Simulation summary

amorphous-phase HfO<sub>2</sub>, one N2 molecule, at the limiting aperture of a single model cell, centered 1.68 Å from the closest atom of the undeformed glass, with a nearest contact of 1.74 Å from diffusant N to network O by rev-vdW-DF2 on r²SCAN+rVV10 geometries (remark: not checked against measurements; a learned potential made the glass; for the intact gas, which may also react with the glass; the gas reacts beyond the saddle; the gas is partly an ion, which semilocal DFT favours; a lower path may be missing) -> overall permeation barrier along the optimal minimum-energy path (MEP) through the glass, referenced to the isolated gas species 4.84 eV, diffusion energy barrier ΔE<sub>diff</sub> (top of the easiest pathway through the glass, with the lowest-energy site as zero) 4.19 eV